{"formula": "C", "sg": "Fd-3m", "case": "Bi on C's site, neutral, 1 unpaired electron", "xc": "r²SCAN", "Bi displacement from the ideal lattice site [angstrom]": 0.03}